DFT results

crystal, symmetry, system, functional, result
Al3 B5 N8, P3m1, -, DFT (LDA), DOS within ~0.4 eV of EF 0.179 states/eV per atom
Al1 C2 Nb1, P3m1, -, SCAN, DOS within ~0.4 eV of EF 0.133 states/eV per atom
Ge2 Pb1, P3m1, same cell size and shape as SnGe₂, PBE+SOC, DOS within ~0.4 eV of EF 0.204 states/eV per atom
Mo3 S5 Se3 Ta1, Pm, +1.5% [001] uniaxial strain, optB88-vdW, DOS within ~0.4 eV of EF 0.229 states/eV per atom; strain energy 0.614 meV per atom; applied uniaxial stress (σ > 0 for tension) 0.654 GPa